Sr7Bi3N2 (Cmmm) / r2SCAN+rVV10 / absorption cross section per unit volume of a small sphere in water from 400 to 700 nm 7.6 μm²/μm³ / absorption cross section per unit volume of a small sphere in water from 700 to 1350 nm 5.3 μm²/μm³